Computed values

Calculations on RuMoN₂ (R3̄m) with PET-OMat-S (machine-learned potential) yield a Voigt–Reuss–Hill shear modulus of 99.75 GPa, a Hill-averaged Young's modulus of 269.4 GPa, a single-crystal elastic constant C11 of 449.5 GPa, a single-crystal elastic constant C12 of 330.4 GPa, a single-crystal elastic constant C13 of 183.8 GPa and a single-crystal elastic constant C33 of 431.8 GPa.

Calculations on Ba₃ZrHf₂O₉ (P3̄m1) with MACE-MPA-0 (machine-learned potential) yield a softest optical mode frequency at q = 0 (negative if unstable) of 84.72 cm-1.

Calculations on W3GeSi5 (Cm) (+3% uniaxial strain along [010], other dimensions held) with DFT (r2SCAN) (remark: doubtful) yield a N(E) within ~0.2 eV of EF of 0.083 states/eV per atom.

Calculations on Li₃Ga (Fm3̄m) (+1% strain applied along the [111] axis) with MACE-MPA-0 (machine-learned potential) yield an average volume per atom of 16.4 Å3/atom.

Calculations on rutile SnO₂ (pressure: 5 GPa) with revPBE+D3(BJ) (remark: without LO-TO splitting) yield a highest optical phonon frequency at Γ of 742 cm-1. When SnO2 (rutile, P42/mnm) at ambient pressure is measured, the highest zone-centre phonon is 777 cm⁻¹ (single crystal, B2g mode).

Calculations on ordered Cs₀.₅K₀.₅Br (P3̄m1) ((0001) plane strained biaxially by -0.75%) with HSE06+D3(BJ) yield a computed band gap of 5.55 eV.

With PBE+D3(BJ), we obtain for ordered CsCl₀.₅Br₀.₅ (P4/mmm) ((001) plane strained biaxially by +3.6%) (remark: without LO-TO splitting) a highest optical phonon frequency at Γ of 113 cm-1.

With PET-OMat-S (machine-learned potential), we obtain for CrGa₄ (C2/m) ((001) plane strained biaxially by -2%) (remark: doubtful: it relaxed to a cell whose proportions differ from the given one's by over 8%) a strain energy per atom of 6.149 meV atom⁻¹ and an avg. in-plane stress (+ = tension) of -3.171 GPa.